monoclinic Li$_{2}$Cd$_{5}$O$_{5}$ [No. 12] | r²SCAN | average atomic basin volume of lithium from Bader analysis: 3.2 Å3 | average atomic basin volume of cadmium from Bader analysis: 16.9 Å3 | average atomic basin volume of oxygen from Bader analysis: 13.9 Å3
orthorhombic Zr$_{6}$AuC$_{4}$ [No. 63] | r²SCAN | shortest Zr–C bond length: 2.26 Å | shortest Zr–Au bond length: 2.73 Å